YLuH2O2S2 in Pm, +2.4% biaxial strain in the (001) plane by SCAN → m_h* (harmonic average over directions) 1.100 mₑ, median of the energy distribution of optical transitions 7.155 eV, strain energy per atom 6.781 meV per atom, ⟨σ_∥⟩ (tension positive) 3.312 GPa
Ag2CdGeSe2Te2 in Fmm2 by PBEsol → average volume per atom 28.4 A^3/atom